Calculated properties

We ran r2SCAN+rVV10 on a surface O atom (bonded to 2 Hf, and to Hf of the adsorbate; 0.6 Å below the adsorbate-free surface's top heavy atom) beside the adsorbed product of the step O-H* + HfBr4 → O-HfBr3* + HBr on hydroxylated monoclinic HfO2(-111), with 2.3 terminal OH and 2.3 bridging OH per nm² (coverage 0.76 per nm²) (remark: the product may have lower forms) and found that its shortest bond length O-Hf is 2.11 Å, its longest bond length O-Hf is 2.26 Å and its bond length O-Hf (to the adsorbate) is 1.99 Å.